cubic gallium arsenide, pair made of a Ga vacancy and a Se-for-As substitution, charge 0, spin 1, about Cs symmetry, nucleus: As with 4 Ga at 2.45 to 2.47 Å, 4.06 Å from the atom with the most spin, mean of 2 alike
functional: DD-PBE0 on HSE06 geometries
remark: the ground state is unsure
C$_Q$(⁷⁵As): 9.76 MHz
Voronoi spin population of the atom: 0.043 electrons